First-principles data

At the CCSD(T) with measured sublimation enthalpies and rev-vdW-DF2's formation energy of the solid level, WF$_{6}$(g) + 7/2 SiH$_{4}$(g) -> WSi$_{2}$(s) + 3/2 SiF$_{4}$(g) + 7 H$_{2}$(g) shows a reaction enthalpy ΔH at T = 298 K of -8.02 eV.